Ca on La's site next to Ca on La's site in rhombohedral LaAlO3 (R-3c) was studied in PBE0, where its metastable transition level ε(-/2-) measured from the VBM equals 0.86 eV.

Within DFT-HSE06, the (O_N + C_N) complex in beta-silicon nitride (remark: the host may rearrange around C_N–O_N(-2); C_N–O_N(-1) is lower with its parts further apart) is found to have a metastable transition level ε(-/2-) measured from the VBM of 4.20 eV and a metastable transition level ε(-/2-) measured down from the CBM of 1.57 eV.

The (C_O + Ba_Hf) complex in monoclinic hafnium dioxide was studied in DFT-r2SCAN (remark: the host may rearrange around Ba_Hf–C_O(+6); Ba_Hf–C_O(+6) may not be converged), where its metastable transition level ε(6+/5+) measured from the VBM equals -0.22 eV.

Within DFT-r2SCAN, the (Y_Ge + Y_Ge) complex in hexagonal germanium oxide is found to have a metastable transition level ε(0/-) measured from the VBM of 2.29 eV.

The (N_O + F_O) complex in α-quartz silicon dioxide (P3221, #154) was studied in DFT-HSE06 (remark: F_O–N_O(-1) is lower with its parts further apart), where its metastable transition level ε(-/2-) measured from the VBM equals 5.40 eV and its metastable transition level ε(-/2-) measured down from the CBM equals 2.40 eV.

Within DFT-HSE06, the (Sr_Zr + Cl_O) complex in baddeleyite (zirconium oxide) is found to have a metastable transition level ε(0/-) measured from the VBM of 0.83 eV and a metastable transition level ε(0/-) measured down from the CBM of 4.46 eV.